[DFT-PBEsol] TaWNb2 (F-43m): lowest optical phonon at the zone centre (negative if imaginary) = 162.7 cm⁻¹, electron-phonon coupling constant λ = 0.649, electrons' mean free path at 300 K = 5.808 nm
[PET-OMAD-S (machine-learned potential)] LiF (Fm-3m): shear modulus (Hill average) = 56.23 GPa, Young's modulus (Hill average) = 138.3 GPa, elastic constant C11 = 143.2 GPa, elastic constant C12 = 56.65 GPa, elastic constant C44 = 67.00 GPa, Poisson's ratio (Hill average) = 0.230 [expt.: shear modulus 48 GPa (cubic, polycrystal, 293 K, isotropic average from single-crystal data), Young's modulus 110 GPa, C11 114 GPa (single crystal, 298 K, adiabatic), C12 42.4 GPa (NaCl structure, single crystal, adiabatic, extrapolated to 0 K), C44 63.58 GPa (single crystal, 298 K), Poisson's ratio 0.225]